Computed values

[r²SCAN ΔSCF on r²SCAN+rVV10 geometries] fluorinated m-HfO2(-111) slab with 18.3 F atoms per nm² of surface, surface F atom (bonded to Hf, and to Al of the adsorbate; 0.4 Å below the adsorbate-free surface's top heavy atom) beside reacted AlHMe2 (split into CH3Al (on F) and CH4 (with no bond to the surface)), surface coverage 0.76 nm⁻² (remark: its lab check passed, but had no case like this; the surface is metastable, as it has a lower form; other products may be lower; less sure, as electrons probably drifted into a level that the hole pulls down): binding energy Eb of the fluorine 1s level with respect to the vacuum level of the surface without adsorbates (calibrated to one measured line) = 693.30 eV
[DD-PBE0 on HSE06 geometries] wurtzite ZnO (space group P63mc), Na on Zn's site next to Na on Zn's site, charge -1, spin 1/2, about Cs symmetry, nucleus: Zn with 4 O at 1.93 to 2.00 Å, 4.59 Å from the atom with the most spin, mean of 2 alike: zinc-67 nuclear quadrupole coupling constant (NQCC) = -8.47 MHz, atomic spin population (Voronoi partitioning) = 0.001 electrons